Crystal	Symmetry	Functional	Remark	Mixing enthalpy with respect to Cmcm LiH$_2$OCl and Cmcm NaH$_2$OCl [meV atom⁻¹]
NaLiH4O2Cl2	Cmcm	r²SCAN	doubtful: the cell and its end members may not have kept one structure	4.449